Computed values

At the r²SCAN level, an O atom (of a hydroxyl; neighbours In at 2.08 Å (which has 6 O), In at 2.20 Å (5 O); H at 0.971 Å; 0.97 Å from the defect) at interstitial H (charge +1; as a hydroxyl; nearest metals Ga at 2.4 Å, Zn at 2.5 Å, In at 2.5 Å, Zn at 2.7 Å and In at 2.7 Å) in amorphous indium gallium zinc oxide with an atomic ratio of In:Ga:Zn = 4:2:3 (remark: such values missed their lab check; a learned potential made the glass; the sign means little, as η is near 1) shows a ¹⁷O quadrupolar coupling constant C_Q of 6.67 MHz and an asymmetry ηQ of the quadrupole coupling tensor of 0.89.
At the LAK on r2SCAN geometries level, an O atom (bonded to 1 Ga and 2 Zn; 2.83 Å from the defect) at interstitial H (charge -1; as H on metal; nearest metals In at 1.7 Å, Zn at 3.0 Å, Ga at 3.2 Å, Zn at 3.4 Å and Zn at 3.5 Å) in melt-quenched amorphous InGaZnO4 (quench rate 270 K/ps) (remark: such values missed their lab check; a learned potential made the glass; usually not the lowest form at this charge) shows a ¹⁷O quadrupolar coupling constant C_Q of 4.39 MHz.
According to LAK on r2SCAN geometries, an O atom (bonded to 1 In, 1 Ga and 2 Zn; 3.39 Å from the defect) at an O vacancy holding one H (charge +1; as H on metal; the missing O was bonded to 2 Ga and 1 Zn; nearest metals Ga at 1.9 Å, Zn at 1.9 Å, Ga at 2.4 Å, Ga at 3.7 Å and Zn at 3.9 Å) in amorphous indium gallium zinc oxide with an atomic ratio of In:Ga:Zn = 1:3:2 (remark: such values missed their lab check; a learned potential made the glass) has a ¹⁷O quadrupolar coupling constant C_Q of -1.53 MHz.
According to r²SCAN, an O atom (bonded to 2 In and 1 Ga; 3.63 Å from the defect) at an O vacancy holding one H (charge -1; as H on metal; the missing O was bonded to 1 In, 1 Ga and 1 Zn; nearest metals In at 2.2 Å, In at 2.6 Å, Ga at 3.3 Å, Zn at 3.6 Å and Ga at 3.8 Å) in amorphous In-Ga-Zn oxide (In:Ga:Zn = 2:1:1) (remark: such values missed their lab check; a learned potential made the glass; it may ionize in a larger cell; metals trap two of the electrons, and in HSE06 such forms are almost never as stable as charge +1; includes a lasting rearrangement of the glass) has a ¹⁷O quadrupolar coupling constant C_Q of 4.30 MHz and an asymmetry ηQ of the quadrupole coupling tensor of 0.35.
According to r²SCAN, an O atom (bonded to 2 In and 2 Zn at 1.92 to 2.31 Å) in amorphous indium gallium zinc oxide with an atomic ratio of In:Ga:Zn = 5:1:3 (pristine structure from quench run 3) (remark: such values missed their lab check; a learned potential made the glass; the sign means little, as η is near 1) has a ¹⁷O quadrupolar coupling constant C_Q of -3.01 MHz and an asymmetry ηQ of the quadrupole coupling tensor of 1.
At the r2SCAN with semicore states level, an O atom (bonded to 2 In and 2 Zn at 1.95 to 2.18 Å) in amorphous In-Zn mixed oxide with a molar In-to-Zn ratio of 1:1 (pristine structure from quench run 4) (remark: such values missed their lab check; a learned potential made the glass; the sign means little, as η is near 1) shows a ¹⁷O quadrupolar coupling constant C_Q of -1.52 MHz.
According to r2SCAN with semicore states, an O atom (bonded to 1 In, 2 Ga and 1 Zn at 1.95 to 2.31 Å) in amorphous indium gallium zinc oxide with an atomic ratio of In:Ga:Zn = 3:2:1 (pristine structure from quench run 2) (remark: such values missed their lab check; a learned potential made the glass) has a ¹⁷O quadrupolar coupling constant C_Q of 3.15 MHz.
According to LAK on r2SCAN geometries, an O atom (bonded to 3 In and 1 Zn at 2.06 to 2.24 Å) in amorphous In-Ga-Zn oxide (In:Ga:Zn = 5:1:6) (defect-free, quenched sample 4) (remark: such values missed their lab check; a learned potential made the glass) has a ¹⁷O quadrupolar coupling constant C_Q of 2.21 MHz.
According to r²SCAN, an O atom (bonded to 2 In and 2 Zn; to 2 In and 1 Zn without the defect; 3.79 Å from the defect) at an O vacancy holding one H (charge -1; as H on metal; the missing O was bonded to 4 Zn; nearest metals Zn at 1.3 Å, Zn at 1.7 Å, Zn at 1.7 Å, Zn at 2.8 Å and In at 3.3 Å) in amorphous In-Zn mixed oxide with a molar In-to-Zn ratio of 1:3 (remark: such values missed their lab check; a learned potential made the glass; it may ionize in a larger cell; metals trap two of the electrons, and in HSE06 such forms are almost never as stable as charge +1; includes a lasting rearrangement of the glass) has a ¹⁷O quadrupolar coupling constant C_Q of 3.57 MHz and an asymmetry ηQ of the quadrupole coupling tensor of 0.55.
At the LAK on r2SCAN geometries level, an O atom (bonded to 3 In; 2.94 Å from the defect) at interstitial H (charge -1; as H on metal; nearest metals Zn at 1.6 Å, Ga at 1.8 Å, In at 3.0 Å, Zn at 3.5 Å and In at 3.5 Å) in amorphous indium gallium zinc oxide with an atomic ratio of In:Ga:Zn = 2:1:2 (remark: such values missed their lab check; a learned potential made the glass; usually not the lowest form at this charge; includes a lasting rearrangement of the glass) shows a ¹⁷O quadrupolar coupling constant C_Q of 5.03 MHz.
According to HSE06 on r2SCAN geometries, an O atom (bonded to 2 In and 1 Ga; 3.95 Å from the defect) at an O vacancy holding one H (charge -1; as H on metal; the missing O was bonded to 3 In and 1 Ga; nearest metals In at 1.6 Å, In at 1.7 Å, In at 2.5 Å, In at 3.3 Å and In at 3.4 Å) in amorphous In-Ga-Zn oxide (In:Ga:Zn = 4:1:1) (remark: such values missed their lab check; a learned potential made the glass; it may ionize in a larger cell; metals trap two of the electrons, and in HSE06 such forms are almost never as stable as charge +1) has a ¹⁷O quadrupolar coupling constant C_Q of 4.54 MHz.
At the LAK on r2SCAN geometries level, an O atom (bonded to 1 In, 2 Ga and 1 Zn; 3.07 Å from the defect) at interstitial H (charge -1; as H on metal; nearest metals Zn at 1.6 Å, In at 2.3 Å, In at 2.6 Å, Ga at 3.4 Å and In at 3.6 Å) in amorphous indium gallium zinc oxide with an atomic ratio of In:Ga:Zn = 2:2:1 (remark: such values missed their lab check; a learned potential made the glass; usually not the lowest form at this charge) shows a ¹⁷O quadrupolar coupling constant C_Q of 2.98 MHz.